Calculated properties

In-Zn-O in the amorphous phase (In:Zn at. ratio 1:5), Zn atom (neighbours O at 1.97, 2.01, 2.02 and 2.02 Å; nearest metal Zn at 2.93 Å; 2.94 Å from the defect) at interstitial H (charge +1; as a hydroxyl; nearest metals Zn at 2.3 Å, Zn at 2.4 Å, Zn at 2.5 Å, Zn at 2.5 Å and Zn at 2.8 Å) / r²SCAN ΔSCF (remark: not checked against measurements; a learned potential made the glass; without the cell's charged background, about 0.2 eV higher per unit of positive charge) / core-level Zn 2p binding-energy shift (relative to its element's mean in the defect-free film) 0.11 eV
amorphous In-Ga-Zn oxide (In:Ga:Zn = 1:3:6), Zn atom (neighbours O at 1.98, 2.02 and 2.03 Å; H at 1.69 Å; nearest metal Zn at 2.86 Å; 1.69 Å from the defect) at an O vacancy holding one H (charge -1; as H on metal; the missing O was bonded to 1 Ga and 3 Zn; nearest metals Zn at 1.5 Å, Ga at 1.7 Å, Zn at 2.0 Å, Zn at 2.3 Å and Ga at 3.5 Å) / LAK ΔSCF on r²SCAN geometries (remark: not checked against measurements; a learned potential made the glass; metals trap two of the electrons, and in HSE06 such forms are almost never as stable as charge +1; without the cell's charged background, about 0.2 eV higher per unit of positive charge) / core-level Zn 2p binding-energy shift (relative to its element's mean in the defect-free film) 0.42 eV
amorphous In-Zn oxide (In:Zn = 1:2), Zn atom (neighbours O at 2.03, 2.06, 2.11 and 2.28 Å; H at 1.65 Å; nearest metal Zn at 2.80 Å; 1.65 Å from the defect) at an O vacancy holding one H (charge -1; as H on metal; the missing O was bonded to 4 Zn; nearest metals Zn at 1.7 Å, Zn at 1.8 Å, Zn at 2.3 Å, Zn at 3.2 Å and Zn at 3.4 Å) / HSE06 ΔSCF on r²SCAN geometries (remark: not checked against measurements; a learned potential made the glass; it may ionize in a larger cell; metals trap two of the electrons, and in HSE06 such forms are almost never as stable as charge +1; includes a lasting rearrangement of the glass; without the cell's charged background, about 0.2 eV higher per unit of positive charge) / core-level Zn 2p binding-energy shift (relative to its element's mean in the defect-free film) 0.33 eV
amorphous Ga-Zn oxide (Ga:Zn = 1:1), Zn atom (neighbours O at 1.91, 1.94, 1.97 and 2.47 Å; nearest metal Ga at 2.80 Å; 2.73 Å from the defect) at an O vacancy (charge +2; the missing O was bonded to 2 Ga and 1 Zn; nearest metals Ga at 2.0 Å, Ga at 2.4 Å, Zn at 2.7 Å, Ga at 3.5 Å and Ga at 3.7 Å) / HSE06 ΔSCF on r²SCAN geometries (remark: not checked against measurements; a learned potential made the glass; without the cell's charged background, about 0.2 eV higher per unit of positive charge) / core-level Zn 2p binding-energy shift (relative to its element's mean in the defect-free film) 0.76 eV